transition-state theory on optB88-vdW//r2SCAN+rVV10 run on amorphous SiO2 with 4.1 OH per 100 Å² of surface, reaction O-H* + Ru(tmm)(CO)3 → O-Ru(CO)3(tmm·H)* (Ru(tmm)(CO)3 = tricarbonyl(trimethylenemethane)ruthenium) at a full inhibitor layer of benzotriazole (bound by benzotriazole + OH* → C6H4N3* + H2O; 2.1 per nm²), less one molecule per cell,, 1.45 nm² cell, gas at 10 Pa (remark: not checked against measurements; a lower path may exist; one patch of a glass that a learned potential made; the product can fall back, so it assumes a further step that takes 1 s; the reference layer relaxed to a lower form; the slab has a lower form; with estimated vibrations) finished: log10 of the net rate per site in s⁻¹ at 150 °C, ignoring competing reactions = -8.1, log10 of the net rate per site in s⁻¹ at 250 °C, ignoring competing reactions = -6.9, log10 of the net rate per site in s⁻¹ at 350 °C, ignoring competing reactions = -7.6
transition-state theory on optB88-vdW//r2SCAN+rVV10 run on clean (100) surface of TiN, reaction Ru(C6H6)(chd) → Ru(chd)* + C6H6* (Ru(C6H6)(chd) = (benzene)(1,3-cyclohexadiene)ruthenium) at a full inhibitor layer of bis(dimethylamino)dimethylsilane (bound by SiMe2(NMe2)2 → SiC4H12N* + C2H6N*; 1.1 per nm²), less one molecule per cell,, 1.78 nm² cell, gas at 10 Pa (remark: not checked against measurements; a by-product's leaving isn't counted; from a constrained structure, not a true saddle; with estimated vibrations) finished: log10 of the net rate per site in s⁻¹ at 150 °C, ignoring competing reactions = 4.2, log10 of the net rate per site in s⁻¹ at 250 °C, ignoring competing reactions = 3.8, log10 of the net rate per site in s⁻¹ at 350 °C, ignoring competing reactions = 3.0
transition-state theory on r2SCAN+rVV10 run on amorphous Si3N4 with surface densities of 4.3 NH2 and 4.3 NH per nm², reaction Ru(tmm)(CO)3 → Ru(tmm)(CO)2* + CO (Ru(tmm)(CO)3 = tricarbonyl(trimethylenemethane)ruthenium) at a full inhibitor layer of 2,2,6,6-tetramethyl-3,5-heptanedione (enol) (bound by Hthd + NH2* → C11H19O2* + NH3; 1.7 per nm²), less one molecule per cell,, 1.16 nm² cell, gas at 10 Pa (remark: not checked against measurements; its edge-sharing tetrahedra may be unusually reactive; one patch of a glass that a learned potential made; the reference layer relaxed to a lower form; the slab has a lower form; with estimated vibrations) finished: log10 of the net rate per site in s⁻¹ at 150 °C, ignoring competing reactions = -14.5, log10 of the net rate per site in s⁻¹ at 250 °C, ignoring competing reactions = -11.8, log10 of the net rate per site in s⁻¹ at 350 °C, ignoring competing reactions = -9.9
transition-state theory on optB88-vdW//r2SCAN+rVV10 run on bare W(110), reaction [CH3O3S]* + HfCp(NMe2)3 → NMe2* + [CH3O3S]Hf(C5H5)(NMe2)2* (HfCp(NMe2)3 = (cyclopentadienyl)tris(dimethylamido)hafnium) at a full inhibitor layer of methanesulfonic acid (bound by MeSO3H → CH3SO3* + ½ H2; 6.1 per nm²), 1.48 nm² cell, gas at 10 Pa (remark: not checked against measurements; from a constrained structure, not a true saddle; the final products' energy is unknown; with estimated vibrations) finished: log10 of the net rate per site in s⁻¹ at 150 °C, ignoring competing reactions = -105.0, log10 of the net rate per site in s⁻¹ at 250 °C, ignoring competing reactions = -86.3, log10 of the net rate per site in s⁻¹ at 350 °C, ignoring competing reactions = -73.6
transition-state theory on r2SCAN+rVV10 run on clean (111) surface of copper, reaction [C2H3O2]* + HfCp(NMe2)3 → NMe2* + [C2H3O2]Hf(C5H5)(NMe2)2* (HfCp(NMe2)3 = (cyclopentadienyl)tris(dimethylamido)hafnium) at a full inhibitor layer of acetic acid (bound by AcOH → C2H3O2* + ½ H2; 6.7 per nm²), less one molecule per cell,, 1.48 nm² cell, gas at 10 Pa (remark: not checked against measurements; an unconfirmed saddle; other bonds change too; the product can fall back, so it assumes a further step that takes 1 s; with estimated vibrations) finished: log10 of the net rate per site in s⁻¹ at 150 °C, ignoring competing reactions = -14.9, log10 of the net rate per site in s⁻¹ at 250 °C, ignoring competing reactions = -12.6, log10 of the net rate per site in s⁻¹ at 350 °C, ignoring competing reactions = -11.8
transition-state theory on rev-vdW-DF2//r2SCAN+rVV10 run on clean (0001) surface of ruthenium, reaction Mo(C6H6)2 → C12H11Mo* + H* (by C-H scission), 1.01 nm² cell, gas at 10 Pa (remark: this method missed its lab check on sticking probabilities; a structure isn't fully relaxed; assumes that the H is carried off; crowded by its periodic images; the adsorbed molecule has a nearly broken bond) finished: log10 of the net rate per site in s⁻¹ at 150 °C, ignoring competing reactions = 2.1, log10 of the net rate per site in s⁻¹ at 250 °C, ignoring competing reactions = 3.9, log10 of the net rate per site in s⁻¹ at 350 °C, ignoring competing reactions = 4.1, log10 of the net rate per site in s⁻¹ at 450 °C, ignoring competing reactions = 4.1
transition-state theory on HSE06-D3(BJ)//r2SCAN+rVV10 run on amorphous Al2O3 with 7.2 OH per nm², reaction O-H* + Mo(PhEt)2 → O-Mo(PhEt)(PhEt·H)* (Mo(PhEt)2 = bis(ethylbenzene)molybdenum) at a full inhibitor layer of bis(dimethylamino)dimethylsilane (bound by SiMe2(NMe2)2 + H* → SiC4H12N* + C2H7N; 1.8 per nm²), less one molecule per cell,, 1.11 nm² cell, gas at 10 Pa (remark: not checked against measurements; an unconfirmed saddle; crowded by its periodic images; one patch of a glass that a learned potential made; the product can fall back, so it assumes a further step that takes 1 s; the slab has a lower form; with estimated vibrations) finished: log10 of the net rate per site in s⁻¹ at 150 °C, ignoring competing reactions = -18.3, log10 of the net rate per site in s⁻¹ at 250 °C, ignoring competing reactions = -16.7, log10 of the net rate per site in s⁻¹ at 350 °C, ignoring competing reactions = -16.6
transition-state theory on HSE06-D3(BJ)//r2SCAN+rVV10 run on amorphous HfO2 with 6.7 OH per nm², reaction C3H9OSi* + H2O → C3H10OSi + OH* at a full inhibitor layer of methoxytrimethylsilane (bound by SiMe3(OMe) + H* → SiC3H9* + CH4O; 2.5 per nm²), 1.19 nm² cell, gas at 10 Pa (remark: r2SCAN+rVV10 missed its lab check on layers' densities and losses; one patch of a glass that a learned potential made) finished: log10 of the net rate per site in s⁻¹ at 150 °C, ignoring competing reactions = -1.7, log10 of the net rate per site in s⁻¹ at 250 °C, ignoring competing reactions = -1.3, log10 of the net rate per site in s⁻¹ at 350 °C, ignoring competing reactions = -1.1, log10 of the net rate per site in s⁻¹ at 450 °C, ignoring competing reactions = -0.8
transition-state theory on optB88-vdW//r2SCAN+rVV10 run on clean (110) surface of molybdenum, reaction GaCl3 → Ga* + Cl* + Cl* + Cl* (in which further bonds part too), 1.12 nm² cell, gas at 10 Pa (remark: r2SCAN+rVV10 missed its lab check on sticking probabilities; a lower, reacted state exists; an upper limit; no saddle was found; other bonds change too) finished: log10 of the net rate per site in s⁻¹ at 150 °C, ignoring competing reactions = 4.3, log10 of the net rate per site in s⁻¹ at 250 °C, ignoring competing reactions = 4.2, log10 of the net rate per site in s⁻¹ at 350 °C, ignoring competing reactions = 4.2, log10 of the net rate per site in s⁻¹ at 450 °C, ignoring competing reactions = 4.2
transition-state theory on rev-vdW-DF2//r2SCAN+rVV10 run on amorphous TiO2 with 4.1 OH per 100 Å² of surface, reaction [C2H3O2]* + Hf(NMe2)4 → NMe2* + [C2H3O2]Hf(NMe2)3* (Hf(NMe2)4 = tetrakis(dimethylamido)hafnium) at a full inhibitor layer of acetic acid (bound by AcOH + OH* → C2H3O2* + H2O; 4.1 per nm²), 1.46 nm² cell, gas at 10 Pa (remark: not checked against measurements; a higher saddle may lie on the way; an unconfirmed saddle; in the adsorbed product the ligand only bridges to the surface; one patch of a glass that a learned potential made; the product can fall back, so it assumes a further step that takes 1 s; with estimated vibrations) finished: log10 of the net rate per site in s⁻¹ at 150 °C, ignoring competing reactions = -14.3, log10 of the net rate per site in s⁻¹ at 250 °C, ignoring competing reactions = -15.1, log10 of the net rate per site in s⁻¹ at 350 °C, ignoring competing reactions = -15.6